Ba2Cl2CuO2 [I4/mmm]
functional: r2SCAN+rVV10
volume: 19.6 Å³ per atom

Cs2RbPbF6 (cesium rubidium lead fluoride) [Fm-3m]
functional: r2SCAN
formation energy: -2.69 eV per atom

FeNbN2 (iron niobium nitride) [P6_3/mmc]
functional: r2SCAN
net magnetic moment: 0.00 μB per atom

Pt5AlSb (platinum aluminum antimonide) [P4/mmm]
functional: r2SCAN
shear modulus: 70.9 GPa
Young's modulus: 190 GPa

Ti2CoGa [F-43m]
functional: r2SCAN
largest atomic moment: 1.22 μB
magnetisation: 0.41 T
size of the spin polarisation at Fermi level: 99 %

Hf9Zr4Fe23 intermetallic [Amm2]
functional: r2SCAN
formation energy: -0.19 eV per atom

Pb3ZrF10 (lead zirconium fluoride) [Cmcm]
functional: PBE0
net magnetic moment: 0.00 μB per atom

Tl3YI6 [R3]
functional: r2SCAN+rVV10
net magnetic moment: 0.00 μB per atom